First-principles data

compound	symmetry	method	result
Li$_5$SbO$_5$	C2/m	DFT-r2SCAN	magnetization M 0.00 μB per atom
Cu$_3$TaTe$_2$Se$_2$	Cmm2	r2SCAN's bands fitted to HSE06's (with spin-orbit coupling)	SOC-included HSE06 gap of the input bands 1.73 eV